Computed values

With rev-vdW-DF2, we obtain for ZrCl<sub>4</sub> adsorbed on the clean Ru(10-10) surface (coverage 1.09 per nm², intact) a min. d(Zr–Ru), adsorbate Zr to surface Ru of 2.58 Å.